Simulation summary

CsRbNa2Se2 in P4mm by HSE06 hybrid DFT => unit-cell edge length a 4.940 Å, unit-cell parameter c 8.029 Å, crystallographic density Dx 3.578 g/cm3, average nearest-neighbor distance ⟨dNN⟩ 3.176 Å, average distance d_avg from Se to the 4 nearest atoms 2.952 Å